| Crystal | System | Method | Remark | Fermi level above the amorphous InGaZnO4 VBM at which charge states +7 and -1 have equal formation energy [eV] |
|---|---|---|---|---|
| substitutional C on an O site with added H near the amorphous SiO2/amorphous InGaZnO4 interface | within non-crystalline InGaZnO4, 1.7 Å from interface no. 1 | HISS | one site in one model; the passivant doesn't stay bonded at the defect; a nearby site is lower; a lower state of another sort isn't counted; includes a wider rearrangement of the stack; an unsure charge correction; its depth differs with its charge; the same calculation in HSE06 missed its lab check | 3.21 |